Simulation summary

A neutral Mg vacancy in Mg3Ir2PtIn3 [P-62m] (27-atom cell) was studied in OFR2, where its density of states within about 0.4 eV of the Fermi level equals 0.454 states/eV per atom.
The (100) surface of Ti4N3 [I4/mmm] (8.4 Å film) was studied in r²SCAN+D3(BJ), where its density of states within about 0.2 eV of the Fermi level equals 0.620 states/eV per atom.
barium strontium aluminum oxide (BaSr2AlO) [Pmmm] was studied in r²SCAN+rVV10, where its density of states within about 0.4 eV of the Fermi level equals 0.660 states/eV per atom.
Within r2SCAN meta-GGA, strontium calcium cadmium phosphide (SrCaCdP2) [Cmc2_1] is found to have a bulk modulus of 50 GPa.
Within DFT (PBEsol), a neutral vacant O site (site 3 of 4) in scandium silver vanadium oxide (ScAgV2O7) [C2] (33-site supercell) is found to have a largest shift of a host atom of 0.966 Å.
Mg on the Sc site in intermetallic ScRhAu2 [P4/mmm] (1-in-8 replacement) was studied in r2SCAN meta-GGA, where its lattice constant a equals 3.938 Å, its lattice constant c equals 4.245 Å, its mean distance from the doped site to its 12 nearest neighbours equals 2.856 Å and its change in volume per atom equals -0.508 %.
Zn on the Li site in LiNaPo [P4/nmm] (1-in-8 replacement) was studied in optB88-vdW (remark: doubtful: it includes the strain energy of another functional's geometry), where its substitution energy equals 2.10 eV.
Within r²SCAN+D3(BJ), Ce substituting for W in 2H-WSe2 [P63/mmc] (1 in 8) (remark: doubtful: the moment doesn't fit the electron count, so bands are partly filled on this k-mesh) is found to have a net spin moment of the cell of 1.858 μB and a largest spin moment on one atom of 0.313 μB.